Calculated properties

At the r²SCAN level, Co2MnB in Pnma, orthorhombic shows a net moment of 1.47 μB per atom.

According to r²SCAN, Al2BeSiO6 in Cmce, orthorhombic has a volume of 8.5 Å³ per atom.

At the r²SCAN level, Al2Y4C5 in P2/m, monoclinic shows a volume of 15.4 Å³ per atom.

At the r2SCAN+rVV10 level, the (30-2) surface of Cd2Al2Te5 in C2 shows a surface energy of 0.46 J/m².